Simulation summary

MgCdZnTe3 (Imm2) by r²SCAN+rVV10 → enthalpy of formation -0.67 eV/atom
Ba$_{8}$Bi$_{4}$Ca$_{3}$N$_{4}$Sr (I4/mmm) by SevenNet-0 (machine-learned potential) → enthalpy of formation -0.84 eV/atom